Simulation summary

Calculations on zirconium disulfide (ZrS$_2$) (space group P6$_3$mc) with HSE06 + spin-orbit coupling yield a undoped conductivity over relaxation time (a, 900 K) of 0.00045 ×10¹⁸ per Ω m s and a undoped conductivity over relaxation time (c, 900 K) of 0.00036 ×10¹⁸ per Ω m s.
Calculations on BiMgIrO$_6$ (space group P$\bar{3}$1c) (absolute temperature 600 K) with r2SCAN meta-GGA yield a lattice thermal conductivity within one 100 nm grain (a) of 2.5 W/(m K), a lattice thermal conductivity within one 100 nm grain (b) of 2.5 W/(m K) and a lattice thermal conductivity within one 100 nm grain (c) of 1.2 W/(m K).
Calculations on CaAs$_2$O$_6$ (space group P$\bar{3}$1m) (absolute temperature 600 K) with r2SCAN meta-GGA yield a lattice thermal conductivity within one 100 nm grain (a) of 8.2 W/(m K), a lattice thermal conductivity within one 100 nm grain (b) of 8.2 W/(m K) and a lattice thermal conductivity within one 100 nm grain (c) of 2.9 W/(m K).
Calculations on free holes in hafnium tungstate (HfW$_2$O$_8$) (space group P$\bar{3}$m1) with HSE06 + spin-orbit coupling yield a Seebeck coefficient at 600 K (doping 1e+18 per cm³) of 844 μV/K, a Seebeck coefficient at 600 K (doping 1e+19 per cm³) of 646 μV/K, a Seebeck coefficient at 600 K (doping 1e+20 per cm³) of 447 μV/K and a Seebeck coefficient at 600 K (doping 1e+21 per cm³) of 250 μV/K.
Calculations on CuFeCr4Se8 (space group F-43m) with r2SCAN meta-GGA yield a vibrational free energy (50 K) of 32 meV/atom, a vibrational free energy (100 K) of 29 meV/atom, a vibrational free energy (200 K) of 11 meV/atom, a vibrational free energy (298 K) of -17 meV/atom, a vibrational free energy (600 K) of -146 meV/atom and a vibrational free energy (1000 K) of -377 meV/atom.
Calculations on negative charge carriers (e⁻) in HfSn(PO$_4$)$_2$ (space group C2/m) with HSE06 + spin-orbit coupling yield a Seebeck coefficient at 900 K (doping 1e+18 per cm³) of -794 μV/K, a Seebeck coefficient at 900 K (doping 1e+19 per cm³) of -596 μV/K, a Seebeck coefficient at 900 K (doping 1e+20 per cm³) of -397 μV/K and a Seebeck coefficient at 900 K (doping 1e+21 per cm³) of -195 μV/K.
With r2SCAN+U, we obtain for Na$_3$FeO$_3$ (space group P2$_1$/c) a highest phonon frequency of 709 cm-1, a mean phonon frequency of 288 cm-1, a Debye temperature of the mean phonon frequency of 552 K, a widest phonon gap of 165 cm-1, a zero point energy of 53.5 meV/atom and an isochoric specific heat at 298 K of 0.843 J/(g K).
With r2SCAN meta-GGA, we obtain for KLi6BiO6 (space group R-3m) a rms displacement at 298 K (K, c) of 0.151 Å, a rms displacement at 298 K (K, perpendicular to c) of 0.126 Å, a rms displacement at 298 K (Li, c) of 0.094 Å, a rms displacement at 298 K (Li, perpendicular to c) of 0.102 Å, a rms displacement at 298 K (Bi, c) of 0.059 Å and a rms displacement at 298 K (Bi, perpendicular to c) of 0.065 Å.
With r2SCAN meta-GGA, we obtain for Y$_3$Zn$_{11}$ (space group Immm) a percent change of axes for 1 percent of volume (a) of 0.29, a percent change of axes for 1 percent of volume (b) of 0.39 and a percent change of axes for 1 percent of volume (c) of 0.32.
With r2SCAN meta-GGA, we obtain for Mg$_2$GaSbN$_4$ (space group Pmn2$_1$) (absolute temperature 600 K) a frequency below which heat is carried in 100 nm grains (50%) of 112 cm-1 and a frequency below which heat is carried in 100 nm grains (90%) of 269 cm-1.
Calculations on La3YO6 (space group R-3) with r2SCAN meta-GGA yield an isochoric specific heat at 298 K of 0.354 J/(g K).
With r2SCAN + spin-orbit coupling, we obtain for negative charge carriers (e⁻) in high-temperature hexagonal barium aluminate a Seebeck coefficient at 900 K (doping 1e+18 per cm³) of -542 μV/K, a Seebeck coefficient at 900 K (doping 1e+19 per cm³) of -345 μV/K and a Seebeck coefficient at 900 K (doping 1e+20 per cm³) of -162 μV/K.
Calculations on barium orthotellurate (Ba$_3$TeO$_6$) (space group P2$_1$/c) with r2SCAN meta-GGA yield a static dielectric constant of 16.1.
With r2SCAN meta-GGA, we obtain for Ag2GeTeO6 (space group R3) (remark: signs depend on the cell's orientation) an electrons' part of the Pockels coefficient (r33) of 1.54 pm/V, an electrons' part of the Pockels coefficient (r22) of 0.14 pm/V, an electrons' part of the Pockels coefficient (r41) of 0.00 pm/V, an electrons' part of the Pockels coefficient (r51) of 0.25 pm/V, an electrons' part of the Pockels coefficient (r11) of -0.03 pm/V and an electrons' part of the Pockels coefficient (r13) of 0.25 pm/V.
Calculations on negative charge carriers (e⁻) in TiMo$_2$Se$_4$S$_2$ (space group P3m1) with r2SCAN + spin-orbit coupling (remark: The undoped crystal's own electrons and holes change the coefficient by 10 μV/K or more up to 10²¹ per cm³ at 300 K, up to 10²¹ at 600 K and up to 10²¹ at 900 K, and the second set's often at heavier doping and lower temperature too. Those values, of which some even have their sign reversed, hang on the overlap, and on giving electrons and holes the same relaxation time. r2SCAN can close a real gap. HSE06 gives these bands a gap of 0.05 eV) yield a Seebeck coefficient at 900 K (doping 1e+18 per cm³) of 42 μV/K, a Seebeck coefficient at 900 K (doping 1e+19 per cm³) of 41 μV/K, a Seebeck coefficient at 900 K (doping 1e+20 per cm³) of 34 μV/K and a Seebeck coefficient at 900 K (doping 1e+21 per cm³) of -28 μV/K.
With PBEsol + spin-orbit coupling, we obtain for LaRh$_2$Sn$_2$ (space group P4/nmm) a plasma energy (a) of 4.4 eV and a plasma energy (c) of 2.3 eV.